DFT results

| compound | case | method | remark | result |
|---|---|---|---|---|
| Al(111) (clean surface) | ordered monolayer of the thiol C10H5F17S (R-SH → RS* + ½ H2, R = 1H,1H,2H,2H-perfluorodecyl), 2.9 molecules per nm², 1 per cell | optB88-vdW on rev-vdW-DF2 geometries | this kind of calculation missed its lab check; such changes were mostly too negative; noisy by about 0.05 eV; a thicker slab binds a little more weakly | coating-induced work function change 0.29 eV |
| Pt(111) (clean surface) | ordered monolayer of the carboxylic acid C7H6O2 (R-COOH → RCOO* + ½ H2, R = phenyl), 4.28 molecules per nm², 2 per cell | optB88-vdW on rev-vdW-DF2 geometries | this kind of calculation missed its lab check; such changes were mostly too negative; noisy by about 0.05 eV | coating-induced work function change -2.19 eV |
| hydroxylated m-HfO2(-111) with 2.3 μ1-OH and 2.3 bridging OH per nm² | ordered monolayer of the silanetriol C8H20O3Si (O-H* + R-Si(OH)3 → O-Si(OH)2R* + H2O, R = octyl), 2.29 molecules per nm², 1 per cell | optB88-vdW on rev-vdW-DF2 geometries | this kind of calculation missed its lab check; such changes were mostly too negative; the silanes aren't cross-linked; protons moved, so the layer isn't quite the equation's product; includes a rearrangement of the surface | change in work function after coating, taken as the vacuum-level step with band bending neglected -1.33 eV |
| unmodified MgO (100) surface | ordered monolayer of the phosphonic acid C8H19O3P (R-PO(OH)2 → RPO3H* + H*, R = octyl, H* on a surface anion), 3.79 molecules per nm², 1 per cell | BEEF-vdW on rev-vdW-DF2 geometries | this kind of calculation missed its lab check; such changes were mostly too negative | change in work function after coating, taken as the vacuum-level step with band bending neglected 1.09 eV |